Relaxed structures from a DFT study of these cases:
- N on O's site with added F near the interface of amorphous HfO2 on amorphous In2O3
- N on O's site near the interface of amorphous HfO2 on amorphous In2O3

They can include metastable forms and reference structures, such as a clean host or a free molecule. Learned potentials proposed many of the starting structures, and made any amorphous part.

A periodic cell (FHf40In52NO157, charge +2), relaxed in r2SCAN:
251
Lattice="11 0 0 0 11 0 0 0 26.2338" pbc="T T T"
O 10.904 9.512 0.011
Hf 5.399 5.512 0.194
Hf 7.737 8.226 0.248
O 5.861 9.512 0.228
O 9.531 7.214 0.304
O 10.963 4.604 0.385
O 1.092 0.857 0.547
In 9.829 0.245 0.631
O 3.806 6.568 0.604
O 7.724 0.909 0.737
In 1.722 5.768 0.734
O 2.714 3.736 0.975
O 2.818 9.699 1.133
In 0.76 2.925 1.349
In 5.735 0.385 1.376
In 4.394 8.381 1.504
O 3.785 1.316 1.572
O 8.676 9.447 1.687
O 9.913 2.024 1.846
O 6.577 7.493 1.867
In 10.653 8.414 1.946
In 7.933 2.878 1.986
O 5.555 4.726 2.002
O 1.417 7.345 2.193
In 2.14 0.187 2.448
O 6.09 2.092 2.623
In 4.197 3.134 2.646
O 0.963 4.822 2.86
O 8.19 4.694 3.125
O 0.18 10.266 3.083
O 5.594 10.159 3.179
O 1.357 1.999 3.252
In 7.444 9.064 3.348
In 6.415 6.011 3.431
O 4.258 7.494 3.463
In 10.108 5.433 3.602
O 9.805 7.531 3.742
In 2.357 6.491 3.827
In 10.306 1.449 3.871
O 8.264 1.931 4.029
O 3.477 4.541 4.131
In 6.319 0.931 4.511
O 2.66 10.569 4.489
O 4.305 1.998 4.601
In 1.562 3.633 4.601
O 7.014 7.572 4.738
O 10.403 3.488 4.777
In 4.213 9.069 4.885
O 7.825 10.374 4.932
In 0.768 9.617 5.037
In 8.193 3.646 5.277
O 6.316 4.981 5.321
O 2.216 8.085 5.341
O 1.262 5.612 5.542
O 10.741 0.523 5.683
O 9.129 5.527 5.682
In 4.718 3.693 5.779
In 8.868 7.561 5.776
In 3.178 0.894 6.1
O 6.671 2.42 6.133
O 5.078 10.717 6.136
O 1.84 2.607 6.412
O 10.281 8.947 6.474
In 8.992 10.693 6.581
O 4.592 7.949 6.727
In 10.742 4.856 6.879
In 5.985 6.321 6.942
In 2.575 6.742 7.025
O 4.149 5.204 7.219
In 0.349 1.613 7.531
O 4.203 2.358 7.481
O 9.699 3.067 7.486
O 7.364 7.868 7.514
O 1.869 10.927 7.6
In 6.015 1.4 7.8
In 5.75 9.404 7.831
O 7.433 10.837 8.001
O 1.509 5.013 8.131
O 10.098 6.435 8.143
O 10.132 0.1 8.402
In 2.948 3.644 8.523
In 0.343 9.318 8.535
O 7.211 5.192 8.612
O 1.599 7.72 8.579
O 4.693 10.958 8.963
In 8.408 6.988 9.126
In 8.696 3.447 9.304
O 1.496 2.212 9.385
O 5.163 7.384 9.434
In 2.655 0.373 9.572
O 6.653 2.354 9.573
In 0.623 6.087 9.659
N 3.91 7.147 9.728
O 9.575 8.765 9.731
In 8.665 10.778 9.94
In 5.991 4.361 10.094
O 10.273 4.508 10.138
O 4.013 4.216 10.243
O 1.324 10.02 10.433
O 6.721 9.924 10.486
O 9.343 1.81 10.649
In 5.615 0.725 10.797
O 3.704 7.525 11.012
In 0.307 2.929 11.07
O 7.851 7.159 11.203
O 3.644 1.041 11.329
In 5.976 8.166 11.307
O 7.645 4.231 11.367
O 1.615 4.75 11.483
O 0.494 7.158 11.455
F 5.607 5.923 11.78
In 9.665 8.242 11.828
In 1.892 8.681 11.875
In 3.546 5.179 12.098
O 8.994 10.25 12.06
In 8.258 2.533 12.417
O 6.742 1.086 12.458
O 0.966 1.632 12.707
O 10.172 3.709 12.897
In 7.806 5.666 12.893
In 3.088 2.093 13.024
In 0.227 5.51 12.958
O 4.5 3.596 13.137
In 10.535 0.03 13.241
O 5.859 8.809 13.232
O 0.191 9.06 13.307
O 9.501 6.796 13.398
In 7.303 10.313 13.423
O 3.128 8.97 13.483
O 9.274 1.549 14.008
O 3.889 6.076 14.05
O 7.269 3.551 14.176
O 1.594 3.965 14.19
O 6.595 6.077 14.515
O 3.685 0.938 14.607
Hf 0.148 2.654 14.603
O 8.756 9.288 14.748
O 0.752 6.438 14.764
Hf 4.544 8.06 14.751
In 2.265 10.368 14.816
Hf 5.407 4.28 14.856
O 0.541 0.531 15.084
O 6.946 0.397 15.217
Hf 10.463 8.055 15.183
Hf 2.401 5.498 15.531
Hf 7.994 2.234 15.644
O 9.718 3.637 15.672
O 1.245 8.802 15.741
O 6.181 8.419 15.845
O 3.602 3.865 15.91
O 3.895 9.711 16.047
Hf 4.951 0.605 16.224
O 5.931 2.621 16.234
O 9.228 6.529 16.238
O 3.385 7.151 16.304
Hf 7.177 6.853 16.465
O 9.196 0.855 16.601
O 0.942 2.43 16.573
Hf 8.133 10.1 16.569
O 5.747 5.348 16.697
O 10.094 9.371 16.941
Hf 9.416 4.752 17.312
Hf 0.149 0.753 17.408
O 1.747 5.049 17.371
Hf 2.321 8.492 17.426
O 8.068 3.234 17.496
O 6.261 10.694 17.497
O 3.695 1.164 17.626
Hf 2.592 3.115 17.659
O 7.844 8.357 17.764
O 1.582 10.388 17.868
Hf 6.28 4.002 18.035
O 0.695 7.474 18.142
O 7.674 5.628 18.257
O 4.428 3.451 18.537
O 10.631 4.448 18.795
O 8.501 10.364 18.814
O 1.53 1.659 18.932
Hf 9.975 8.605 18.867
O 10.125 1.528 19.035
O 3.214 9.016 19.224
Hf 6.584 9.644 19.152
Hf 2.957 0.127 19.398
Hf 1.231 5.817 19.4
O 5.85 7.81 19.415
O 2.153 3.879 19.626
O 3.167 6.274 19.573
O 9.07 7.188 19.916
O 4.99 10.707 19.912
Hf 0.264 2.91 20.137
O 6.149 4.473 20.094
Hf 7.157 6.397 20.27
O 10.53 9.896 20.272
Hf 8.959 0.59 20.425
Hf 4.114 3.64 20.518
O 7.222 1.782 20.574
Hf 4.051 7.635 20.576
O 0.517 7.421 20.664
O 3.684 1.682 20.778
O 7.213 10.216 21.053
O 0.323 4.906 21.182
O 1.962 10.712 21.206
O 9.6 2.472 21.327
O 8.461 5.114 21.301
Hf 5.654 0.754 21.549
O 5.505 6.643 21.601
Hf 7.483 3.463 21.827
Hf 0.875 9.079 21.777
O 3.227 4.713 21.95
Hf 9.908 6.525 21.867
O 1.111 2.445 21.978
O 7.83 7.574 22.001
O 5.398 2.837 22.139
O 2.792 7.995 22.101
O 9.336 0.108 22.364
O 10.03 8.516 22.665
O 4.273 10.893 22.713
Hf 2.497 1.041 22.817
Hf 8.063 9.546 22.89
Hf 1.335 4.429 23.023
O 6.51 4.753 23.221
Hf 10.252 1.75 23.281
O 0.57 6.409 23.272
O 6.795 0.299 23.482
O 8.24 2.744 23.496
Hf 6.617 6.757 23.475
Hf 4.465 4.382 23.576
O 6.199 8.791 23.656
O 0.829 0.548 23.788
O 2.999 2.811 23.791
O 9.082 6.294 23.917
O 1.184 8.989 23.858
O 10.771 3.625 23.994
Hf 2.664 7.287 24.088
O 4.679 6.368 24.159
O 2.55 5.222 24.445
Hf 5.055 10.282 24.532
Hf 10.481 7.87 24.727
O 3.153 0.417 24.845
O 8.604 9.038 24.814
O 3.558 8.904 24.933
O 9.37 1.086 25.006
Hf 7.442 1.756 25.088
In 9.399 4.712 25.28
O 5.495 1.122 25.55
O 4.962 3.835 25.476
O 6.886 6.586 25.577
O 1.289 7.34 25.641
Hf 1.813 10.084 25.58
In 3.521 2.235 25.859
O 7.865 3.564 26.143

A periodic cell (FHf40In52NO157, charge +3, net moment 1 μB), relaxed in r2SCAN:
251
Lattice="11 0 0 0 11 0 0 0 26.2338" pbc="T T T"
O 10.918 9.52 0.026
Hf 5.419 5.561 0.206
Hf 7.735 8.241 0.236
O 5.879 9.538 0.23
O 9.534 7.224 0.304
O 10.958 4.607 0.414
In 9.838 0.252 0.618
O 1.105 0.856 0.554
O 3.805 6.594 0.612
O 7.74 0.916 0.728
In 1.73 5.764 0.753
O 2.718 3.742 0.983
O 2.837 9.705 1.156
In 0.771 2.917 1.346
In 5.745 0.412 1.365
In 4.41 8.394 1.53
O 3.794 1.328 1.57
O 8.687 9.442 1.689
O 6.531 7.474 1.818
O 9.931 2.016 1.85
In 10.672 8.409 1.943
In 7.952 2.869 1.982
O 5.543 4.745 2.016
O 1.441 7.348 2.215
In 2.164 0.189 2.468
O 6.103 2.108 2.624
In 4.203 3.148 2.642
O 0.985 4.817 2.872
O 0.214 10.237 3.099
O 8.169 4.68 3.164
O 5.609 10.192 3.169
O 1.366 1.992 3.259
In 7.434 9.103 3.314
In 6.383 6.022 3.442
O 4.276 7.516 3.511
In 10.118 5.394 3.602
O 9.823 7.485 3.714
In 2.373 6.492 3.845
In 10.323 1.435 3.875
O 8.288 1.907 4.017
O 3.488 4.57 4.141
In 6.327 0.929 4.506
O 2.696 10.546 4.498
O 4.281 2.032 4.574
In 1.579 3.625 4.605
O 6.997 7.604 4.659
O 10.407 3.483 4.772
O 7.853 10.354 4.944
In 4.247 9.061 4.964
In 0.816 9.606 5.052
In 8.171 3.645 5.248
O 6.321 5.067 5.41
O 2.269 8.062 5.395
O 1.237 5.605 5.552
O 10.775 0.486 5.669
O 9.128 5.514 5.714
In 8.863 7.562 5.671
In 4.743 3.722 5.774
O 6.63 2.415 6.044
In 3.225 0.91 6.074
O 5.118 10.727 6.122
O 1.854 2.592 6.406
O 10.33 8.886 6.459
In 9.027 10.66 6.578
In 10.741 4.797 6.883
O 4.624 8.072 6.914
In 5.925 6.436 6.997
In 2.509 6.691 7.049
O 4.106 5.241 7.2
O 7.503 7.967 7.328
O 4.217 2.378 7.439
In 0.406 1.541 7.522
O 9.814 2.981 7.486
O 1.937 10.886 7.546
In 6.047 1.52 7.872
In 5.879 9.514 7.87
O 7.5 0.003 8.023
O 1.498 4.963 8.157
O 10.037 6.214 8.289
O 10.151 0.037 8.369
In 2.954 3.607 8.518
In 0.365 9.265 8.521
O 1.593 7.635 8.637
O 6.941 3.122 8.777
O 4.814 0.111 9.012
O 6.473 6.198 9.103
In 8.422 7.129 9.055
O 1.543 2.151 9.398
In 8.886 3.213 9.361
In 2.662 0.301 9.523
In 0.629 5.986 9.737
O 9.62 8.723 9.746
O 6.71 9.291 9.921
In 8.655 10.626 9.936
In 6.034 4.397 10.09
O 4.059 4.031 10.238
O 10.358 4.309 10.19
O 1.134 10.105 10.346
N 4.089 7.687 10.439
O 3.721 8.96 10.392
O 9.209 1.571 10.69
In 6.221 7.571 11.044
O 3.169 7.01 11.147
In 5.244 10.529 11.072
In 0.402 2.857 11.16
O 7.648 3.933 11.329
O 8.144 6.807 11.261
O 3.491 0.591 11.429
O 1.604 4.661 11.51
O 0.469 7.122 11.474
In 1.841 8.774 11.744
F 5.632 5.706 11.878
In 9.68 8.154 11.894
In 3.544 5.065 12.057
O 8.789 10.055 12.094
O 6.534 0.589 12.266
In 7.905 2.114 12.335
O 5.614 8.866 12.598
O 1.025 1.748 12.799
In 3.17 1.933 12.917
In 8.281 5.213 12.945
O 10.088 3.93 13.003
In 0.388 5.582 13.045
O 4.455 3.501 13.116
O 0.23 9.083 13.289
O 3.041 9.04 13.428
O 9.611 6.818 13.559
In 7.126 9.93 13.559
In 10.2 10.82 13.578
O 9.258 1.599 13.927
O 7.149 3.17 14.054
O 3.979 6.023 14.053
O 1.536 4.084 14.272
O 6.923 5.677 14.456
O 3.708 0.914 14.603
Hf 0.13 2.707 14.577
Hf 4.356 8.049 14.593
Hf 5.452 4.176 14.784
O 8.891 9.387 14.76
In 2.22 10.424 14.767
O 0.898 6.519 14.864
O 0.508 0.579 15.126
O 6.262 8.265 15.071
O 6.977 0.305 15.189
Hf 10.504 7.968 15.252
Hf 2.502 5.464 15.57
Hf 7.995 2.183 15.663
O 9.63 3.609 15.685
O 1.223 8.928 15.79
O 3.632 3.792 15.901
O 3.931 9.707 16.034
Hf 4.96 0.608 16.235
O 5.941 2.603 16.23
Hf 7.148 6.816 16.248
O 3.422 7.206 16.248
O 9.204 6.498 16.252
O 9.261 0.83 16.606
O 0.95 2.515 16.559
O 5.712 5.367 16.594
Hf 8.186 10.094 16.637
O 9.966 9.063 17.025
Hf 9.363 4.747 17.337
Hf 0.2 0.857 17.428
O 1.881 5.065 17.42
Hf 2.401 8.571 17.392
O 8.024 3.217 17.531
O 7.288 8.426 17.459
O 6.339 10.874 17.535
O 3.646 1.12 17.608
Hf 2.629 3.11 17.666
Hf 6.254 4.049 17.996
O 1.452 10.358 18.007
O 0.859 7.459 18.128
O 7.63 5.664 18.2
O 4.453 3.412 18.548
O 10.666 4.485 18.76
O 8.558 10.211 18.825
O 1.537 1.696 18.935
O 10.115 1.562 19.028
Hf 10.258 8.621 19.016
Hf 6.564 9.674 19.128
O 3.268 9.034 19.213
Hf 2.962 0.145 19.437
Hf 1.312 5.82 19.381
O 5.855 7.868 19.52
O 2.179 3.885 19.645
O 3.245 6.249 19.644
O 9.051 7.298 19.815
O 4.998 10.757 19.909
Hf 0.265 2.954 20.139
O 6.16 4.511 20.066
Hf 7.168 6.431 20.238
Hf 8.972 0.58 20.424
O 10.584 10.012 20.397
Hf 4.138 3.682 20.527
O 7.248 1.804 20.584
O 0.497 7.531 20.61
Hf 4.075 7.656 20.626
O 3.687 1.714 20.797
O 7.226 10.244 21.037
O 0.344 4.965 21.159
O 2.018 10.721 21.235
O 9.617 2.496 21.321
O 8.491 5.157 21.26
Hf 5.674 0.79 21.546
O 5.519 6.627 21.625
Hf 7.511 3.496 21.813
Hf 9.917 6.574 21.864
Hf 0.914 9.133 21.86
O 1.125 2.489 21.977
O 3.241 4.729 21.972
O 7.858 7.593 21.983
O 5.423 2.875 22.126
O 2.79 8.017 22.136
O 9.3 0.162 22.38
O 10.042 8.554 22.686
O 4.296 10.927 22.721
Hf 2.526 1.085 22.822
Hf 8.065 9.576 22.888
Hf 1.349 4.471 23.015
O 6.542 4.768 23.227
O 0.586 6.455 23.241
Hf 10.27 1.783 23.27
O 6.807 0.317 23.489
O 8.257 2.773 23.488
Hf 6.642 6.771 23.462
Hf 4.491 4.409 23.588
O 6.208 8.808 23.646
O 0.838 0.548 23.736
O 3.034 2.836 23.806
O 9.107 6.311 23.902
O 1.2 9.002 23.913
O 10.789 3.66 23.992
Hf 2.682 7.303 24.13
O 4.702 6.389 24.184
O 2.556 5.242 24.453
Hf 5.07 10.304 24.533
Hf 10.486 7.889 24.742
O 8.61 9.061 24.818
O 3.159 0.441 24.852
O 9.399 1.124 25.006
O 3.575 8.927 24.957
Hf 7.465 1.779 25.077
In 9.412 4.733 25.284
O 5.509 1.155 25.545
O 4.979 3.879 25.496
O 6.922 6.595 25.558
Hf 1.837 10.111 25.612
O 1.28 7.32 25.657
In 3.552 2.263 25.86
O 7.886 3.577 26.15

A periodic cell (FHf40In52NO157, charge +2), relaxed in r2SCAN:
251
Lattice="11 0 0 0 11 0 0 0 26.2338" pbc="T T T"
O 10.888 9.506 0.018
Hf 7.721 8.164 0.212
Hf 5.58 5.498 0.316
O 9.524 7.158 0.258
O 5.843 9.485 0.257
O 10.984 4.597 0.449
O 3.894 6.47 0.532
In 9.834 0.248 0.617
O 1.077 0.84 0.571
In 1.811 5.716 0.592
O 7.733 0.895 0.742
O 2.728 3.698 0.991
O 2.807 9.685 1.118
In 5.731 0.356 1.387
In 0.78 2.912 1.405
In 4.33 8.304 1.428
O 3.789 1.289 1.592
O 6.511 7.21 1.647
O 8.681 9.354 1.664
O 9.925 1.993 1.881
In 10.74 8.342 1.897
In 7.941 2.852 2.028
O 5.584 4.616 2.089
O 1.53 7.268 2.098
In 2.145 0.155 2.454
O 6.106 2.028 2.646
In 4.199 3.079 2.697
O 1.045 4.767 2.911
O 8.234 4.671 3.12
O 0.224 10.186 3.091
O 5.628 10.159 3.218
O 1.391 1.954 3.29
In 7.485 9.161 3.314
In 6.46 5.953 3.442
O 4.283 7.483 3.41
In 10.165 5.321 3.579
O 10.031 7.434 3.713
In 2.378 6.439 3.802
In 10.316 1.403 3.9
O 8.277 1.938 4.064
O 3.522 4.511 4.186
In 6.36 0.931 4.542
O 7.155 7.567 4.504
O 2.719 10.538 4.494
O 4.35 1.992 4.65
In 1.596 3.596 4.659
O 10.447 3.413 4.755
In 4.269 9.031 4.863
O 7.912 10.391 4.928
In 0.843 9.584 5.051
O 2.279 8.03 5.325
In 8.285 3.6 5.388
O 6.4 5.007 5.393
O 1.314 5.573 5.593
In 8.984 7.513 5.601
O 10.748 0.456 5.693
O 9.242 5.48 5.676
In 4.802 3.699 5.822
In 3.224 0.861 6.114
O 6.706 2.403 6.178
O 5.147 10.693 6.155
O 1.862 2.561 6.459
O 10.407 8.862 6.473
In 9.03 10.534 6.629
O 4.663 7.906 6.672
In 10.781 4.888 6.977
In 2.628 6.697 7.026
In 6.062 6.319 7.079
O 7.634 7.853 7.162
O 4.207 5.178 7.277
O 9.692 3.05 7.424
In 0.352 1.55 7.526
O 4.239 2.312 7.49
O 1.913 10.862 7.561
In 6.027 1.289 7.778
In 5.826 9.28 7.857
O 7.461 10.741 8.043
O 1.554 4.993 8.174
O 10.152 6.458 8.264
O 10.166 0.032 8.395
In 2.942 3.564 8.516
O 7.317 5.075 8.562
In 0.344 9.172 8.56
O 1.754 7.656 8.673
In 8.338 7.064 9.035
O 4.744 10.874 8.962
O 6.089 7.562 9.116
In 8.69 3.418 9.271
O 1.508 2.13 9.373
In 2.677 0.274 9.529
O 6.637 2.331 9.527
In 0.654 6.022 9.747
O 9.529 8.782 9.751
In 5.999 4.383 10.037
O 10.35 4.354 10.03
In 8.725 10.783 9.988
O 4.02 4.215 10.195
O 1.26 10.02 10.382
O 9.312 1.788 10.626
O 6.813 10.041 10.718
In 5.618 0.765 10.757
O 3.992 8.191 10.787
In 0.328 2.872 11.09
In 6.163 8.089 11.124
O 7.975 7.021 11.233
O 3.643 1.032 11.251
O 7.623 4.203 11.336
N 3.194 7.421 11.295
O 1.586 4.759 11.488
O 0.319 7.137 11.481
F 5.593 5.968 11.651
In 9.562 8.234 11.889
In 3.543 5.243 12.031
In 1.634 8.787 11.964
O 8.965 10.27 12.136
In 8.236 2.515 12.381
O 6.62 1.196 12.493
O 1.048 1.762 12.769
In 3.132 2.1 12.938
O 10.11 3.764 12.877
In 7.861 5.581 12.93
In 0.215 5.542 13.002
O 4.459 3.659 13.102
O 5.788 8.723 13.082
In 7.098 10.323 13.299
O 0.094 9.024 13.383
O 9.471 6.798 13.523
O 3.06 9.055 13.485
In 10.15 10.823 13.756
O 9.241 1.644 14.02
O 3.906 6.105 14.067
O 7.243 3.577 14.155
O 1.502 4.115 14.236
O 6.599 6.069 14.506
O 3.693 0.989 14.57
Hf 0.143 2.707 14.562
Hf 4.499 8.111 14.679
O 8.756 9.39 14.715
Hf 5.373 4.325 14.829
O 0.768 6.515 14.809
In 2.246 10.461 14.813
O 0.516 0.595 15.136
O 6.908 0.404 15.168
Hf 10.439 8.003 15.254
Hf 2.412 5.549 15.541
Hf 7.956 2.271 15.638
O 9.676 3.665 15.675
O 6.18 8.478 15.719
O 1.197 8.909 15.741
O 3.573 3.887 15.897
O 3.868 9.777 16.044
Hf 4.926 0.654 16.213
O 5.899 2.656 16.216
O 9.164 6.545 16.271
O 3.372 7.234 16.283
Hf 7.108 6.887 16.443
O 9.167 0.859 16.573
O 0.922 2.501 16.563
Hf 8.066 10.115 16.562
O 5.688 5.385 16.689
O 10.006 9.317 16.94
Hf 9.365 4.768 17.315
Hf 0.121 0.848 17.425
O 1.763 5.102 17.385
Hf 2.302 8.573 17.385
O 8.021 3.249 17.504
O 6.24 10.768 17.499
O 3.648 1.2 17.612
Hf 2.569 3.166 17.66
O 7.715 8.4 17.731
O 1.498 10.446 17.902
Hf 6.234 4.034 18.025
O 0.69 7.511 18.086
O 7.619 5.656 18.248
O 4.399 3.472 18.548
O 10.614 4.498 18.777
O 8.492 10.383 18.815
O 1.495 1.728 18.937
Hf 10.007 8.649 18.895
O 10.077 1.608 19.035
O 3.186 9.088 19.189
Hf 6.563 9.696 19.151
Hf 2.927 0.189 19.398
Hf 1.217 5.867 19.367
O 5.815 7.873 19.391
O 2.132 3.935 19.639
O 3.146 6.324 19.561
O 9.026 7.255 19.891
O 4.963 10.754 19.922
Hf 0.235 2.977 20.146
O 6.12 4.503 20.087
Hf 7.128 6.438 20.234
O 10.519 9.979 20.284
Hf 8.941 0.631 20.432
Hf 4.092 3.694 20.533
Hf 4.021 7.71 20.528
O 7.206 1.827 20.589
O 0.461 7.504 20.586
O 3.662 1.734 20.783
O 7.197 10.264 21.059
O 0.29 4.962 21.172
O 1.94 10.778 21.211
O 9.583 2.52 21.341
O 8.437 5.161 21.27
O 5.469 6.688 21.522
Hf 5.634 0.804 21.554
Hf 7.457 3.516 21.833
Hf 9.892 6.566 21.842
Hf 0.86 9.136 21.762
O 1.095 2.508 21.988
O 3.201 4.753 21.977
O 7.803 7.609 21.999
O 2.764 8.09 22.048
O 5.375 2.876 22.148
O 9.315 0.16 22.378
O 10.013 8.556 22.641
O 4.257 10.948 22.73
Hf 2.478 1.096 22.829
Hf 8.052 9.587 22.892
Hf 1.32 4.479 23.02
O 6.466 4.812 23.185
O 0.661 6.502 23.181
Hf 10.234 1.816 23.29
Hf 6.489 6.829 23.393
O 6.784 0.349 23.506
O 8.212 2.8 23.512
Hf 4.445 4.422 23.614
O 6.169 8.86 23.638
O 0.813 0.618 23.806
O 3.003 2.846 23.813
O 1.16 9.06 23.839
O 9.226 6.301 23.889
O 10.761 3.688 24.012
O 4.569 6.456 23.986
Hf 2.627 7.329 24.022
O 2.5 5.248 24.505
Hf 5.033 10.324 24.537
Hf 10.478 7.894 24.689
O 8.593 9.04 24.805
O 3.142 0.454 24.866
O 3.533 8.934 24.914
O 9.364 1.144 25.019
Hf 7.438 1.798 25.103
In 9.414 4.787 25.348
O 6.906 6.572 25.421
O 4.997 3.896 25.499
O 5.495 1.145 25.583
O 1.278 7.372 25.612
Hf 1.799 10.11 25.573
In 3.559 2.262 25.875
O 7.85 3.622 26.192

A periodic cell (FHf40In52NO157, charge +3, net moment 1 μB), relaxed in r2SCAN:
251
Lattice="11 0 0 0 11 0 0 0 26.2338" pbc="T T T"
O 10.904 9.515 0.022
Hf 5.399 5.5 0.188
O 9.53 7.221 0.317
Hf 7.739 8.229 0.251
O 5.851 9.511 0.252
O 10.954 4.601 0.399
In 9.825 0.245 0.632
O 1.09 0.859 0.559
O 3.805 6.551 0.618
O 7.72 0.912 0.746
In 1.72 5.761 0.718
O 2.712 3.73 0.983
O 2.81 9.696 1.146
In 5.731 0.384 1.385
In 0.757 2.92 1.354
In 4.381 8.37 1.49
O 3.785 1.315 1.585
O 8.674 9.45 1.704
O 9.913 2.017 1.862
O 6.587 7.502 1.892
In 10.651 8.409 1.944
In 7.933 2.867 1.984
O 5.561 4.723 2.006
O 1.408 7.329 2.194
In 2.136 0.185 2.453
O 6.091 2.092 2.641
In 4.198 3.136 2.645
O 0.962 4.809 2.873
O 8.197 4.679 3.139
O 0.181 10.257 3.099
O 5.597 10.176 3.219
O 1.354 1.991 3.269
In 6.431 6.002 3.428
In 7.436 9.057 3.354
O 4.249 7.508 3.465
In 10.112 5.428 3.603
In 2.358 6.488 3.825
O 9.819 7.525 3.76
In 10.309 1.44 3.882
O 8.267 1.916 4.045
O 3.48 4.536 4.137
In 6.32 0.926 4.518
O 2.653 10.567 4.508
O 4.301 1.992 4.616
In 1.564 3.629 4.607
O 7.02 7.557 4.75
O 10.405 3.482 4.803
In 4.215 9.077 4.888
In 0.762 9.6 5.039
O 7.819 10.356 4.952
In 8.192 3.637 5.275
O 6.319 4.972 5.325
O 2.217 8.08 5.349
O 1.265 5.61 5.546
O 10.734 0.511 5.697
O 9.123 5.519 5.687
In 4.721 3.687 5.781
In 8.872 7.551 5.78
In 3.168 0.894 6.109
O 6.671 2.41 6.145
O 5.07 10.72 6.176
O 1.831 2.606 6.426
O 10.275 8.938 6.481
In 8.983 10.678 6.592
O 4.599 7.952 6.721
In 10.738 4.844 6.876
In 5.987 6.321 6.933
In 2.575 6.74 7.03
O 4.151 5.206 7.207
In 0.338 1.606 7.537
O 4.197 2.355 7.491
O 9.69 3.056 7.496
O 7.362 7.859 7.52
O 1.864 10.931 7.618
In 5.995 1.366 7.791
In 5.728 9.373 7.878
O 7.417 10.807 8.009
O 1.503 5.01 8.126
O 10.072 6.411 8.146
O 10.118 0.092 8.405
In 2.937 3.642 8.518
In 0.338 9.316 8.548
O 7.199 5.175 8.61
O 1.57 7.709 8.564
O 4.684 10.947 8.979
In 8.393 6.973 9.136
In 8.688 3.441 9.311
O 1.486 2.21 9.384
O 5.196 7.583 9.419
In 2.648 0.381 9.586
O 6.643 2.328 9.559
In 0.613 6.079 9.653
N 3.924 7.186 9.684
O 9.572 8.757 9.73
In 8.658 10.763 9.95
In 5.985 4.335 10.094
O 10.28 4.49 10.124
O 4.008 4.221 10.218
O 1.341 10.003 10.431
O 6.727 9.916 10.495
O 9.336 1.796 10.633
In 5.606 0.706 10.805
O 3.695 7.46 11.034
In 0.307 2.929 11.075
O 7.872 7.143 11.207
O 3.643 1.084 11.317
O 7.663 4.206 11.33
In 5.984 8.137 11.324
O 0.499 7.149 11.443
O 1.622 4.74 11.478
F 5.648 5.897 11.751
In 9.674 8.234 11.834
In 1.916 8.654 11.866
In 3.556 5.242 12.056
O 9.003 10.247 12.056
O 6.745 1.077 12.445
In 8.263 2.516 12.407
O 0.964 1.632 12.697
O 10.166 3.714 12.884
In 7.839 5.623 12.893
In 3.077 2.143 13.027
In 0.245 5.504 12.961
O 4.498 3.637 13.102
O 5.859 8.827 13.221
In 10.534 0.013 13.261
O 0.203 9.05 13.29
O 9.515 6.781 13.395
In 7.312 10.31 13.425
O 3.136 8.994 13.47
O 9.28 1.546 13.997
O 3.893 6.1 14.033
O 7.279 3.555 14.141
O 1.599 3.957 14.179
O 6.615 6.073 14.496
O 3.688 0.961 14.588
Hf 0.146 2.653 14.605
Hf 4.543 8.079 14.749
O 8.781 9.305 14.735
Hf 5.41 4.293 14.835
O 0.769 6.443 14.755
In 2.277 10.385 14.81
O 0.548 0.537 15.077
O 6.953 0.405 15.206
Hf 10.475 8.056 15.185
Hf 2.416 5.508 15.527
Hf 7.998 2.243 15.637
O 9.715 3.646 15.659
O 1.253 8.814 15.732
O 6.198 8.428 15.819
O 3.61 3.872 15.891
O 3.908 9.728 16.03
Hf 4.955 0.62 16.215
O 5.938 2.635 16.21
O 9.239 6.537 16.233
O 3.391 7.166 16.298
Hf 7.185 6.859 16.451
O 9.199 0.866 16.593
O 0.937 2.435 16.567
Hf 8.137 10.108 16.566
O 5.75 5.36 16.677
O 10.098 9.378 16.94
Hf 9.418 4.758 17.31
Hf 0.148 0.758 17.413
O 1.757 5.057 17.363
Hf 2.317 8.498 17.428
O 8.066 3.241 17.487
O 6.264 10.704 17.487
O 3.696 1.174 17.615
Hf 2.593 3.12 17.654
O 7.843 8.364 17.754
O 1.587 10.394 17.863
Hf 6.278 4.016 18.024
O 0.695 7.479 18.138
O 7.675 5.636 18.248
O 4.428 3.462 18.527
O 10.634 4.452 18.789
O 8.501 10.37 18.811
O 1.531 1.666 18.926
Hf 9.972 8.61 18.867
O 10.125 1.532 19.037
Hf 6.582 9.653 19.147
O 3.217 9.021 19.221
Hf 2.959 0.133 19.395
Hf 1.232 5.821 19.4
O 5.852 7.819 19.42
O 2.154 3.883 19.623
O 3.169 6.277 19.576
O 9.066 7.194 19.917
O 4.991 10.718 19.906
Hf 0.263 2.915 20.138
O 6.15 4.48 20.086
Hf 7.155 6.402 20.27
O 10.529 9.9 20.272
Hf 8.958 0.593 20.428
Hf 4.114 3.65 20.512
O 7.223 1.786 20.58
Hf 4.052 7.641 20.577
O 0.516 7.425 20.663
O 3.686 1.69 20.774
O 7.211 10.219 21.054
O 0.322 4.909 21.181
O 1.963 10.716 21.204
O 9.6 2.475 21.33
O 8.459 5.119 21.304
Hf 5.651 0.762 21.545
O 5.503 6.645 21.606
Hf 7.484 3.467 21.83
Hf 0.874 9.084 21.776
Hf 9.907 6.529 21.867
O 1.109 2.446 21.98
O 3.226 4.713 21.953
O 7.828 7.576 22.007
O 5.397 2.846 22.136
O 2.792 8.001 22.103
O 9.334 0.11 22.368
O 10.029 8.519 22.668
O 4.274 10.898 22.717
Hf 2.494 1.043 22.817
Hf 8.061 9.548 22.892
Hf 1.334 4.431 23.023
O 6.511 4.753 23.231
Hf 10.251 1.751 23.282
O 0.57 6.412 23.273
O 6.793 0.303 23.489
O 8.241 2.75 23.502
Hf 6.614 6.758 23.478
Hf 4.465 4.378 23.574
O 6.2 8.792 23.672
O 0.829 0.549 23.793
O 2.999 2.81 23.795
O 9.083 6.297 23.927
O 1.183 8.99 23.86
O 10.774 3.624 23.999
Hf 2.663 7.288 24.085
O 4.678 6.363 24.17
O 2.544 5.222 24.454
Hf 5.052 10.285 24.533
Hf 10.479 7.87 24.728
O 8.607 9.043 24.822
O 3.151 0.414 24.852
O 3.557 8.9 24.945
O 9.368 1.091 25.012
Hf 7.439 1.754 25.086
In 9.397 4.703 25.277
O 4.96 3.825 25.476
O 5.493 1.117 25.561
O 6.881 6.592 25.59
O 1.287 7.344 25.645
Hf 1.81 10.081 25.58
In 3.517 2.231 25.861
O 7.86 3.565 26.15
